DFT results

compound & symmetry & case & method & E$_{vac}$ − E$_{CBM}$ [eV] \\
\hline
BaCo2F6 & P-31m & (11-20) surface, 8.0 Å film & HISS & 1.89 \\
(001) Ca$_{2}$MgO$_{3}$ surface & Immm & t$_{film}$ = 9.8 Å & HSE06 hybrid DFT & 1.00 \\
Ruddlesden-Popper Ba2ZrO4 & I4/mmm & (100) surface, 4.2 Å film & HSE06 hybrid DFT & 0.86 \\
(010) LaGaSe$_{2}$ surface & Pmc2$_{1}$ & t$_{film}$ = 11.6 Å & MS0 & 2.67 \\
CsHg2GaSe4 & - & (001) film, about 9 Å thick (on the ordered crystal's own axes), with Cu for the outermost Hg & HISS & 5.40 \\
InAlPSb & R3m & (11-20) surface, 4.2 Å film & DFT-LDA & 3.89 \\
(11$\bar{2}$0) BaMgAsH surface & P3m1 & t$_{film}$ = 9.0 Å & r2SCAN+D3(BJ) & 2.21 \\
SnGe3Se3Te & R3m & (11-20) surface, 6.1 Å film & HSE06 hybrid DFT & 4.08 \\